clean Ir(111) surface, surface Ir atom (bonded to 9 Ir; level with the surface's top heavy atom; one of 16 alike) | r2SCAN ΔSCF on r2SCAN+rVV10 geometries | Ir 4f7/2 binding energy (referenced to the Fermi level, calibrated to one measured line) 60.34 eV | Ir 4f7/2 CLS relative to the substrate component -0.47 eV | initial-state term of ΔEB(Ir 4f7/2) relative to the substrate line -0.46 eV | relaxation contribution to the Ir 4f7/2 chemical shift with respect to the substrate peak -0.01 eV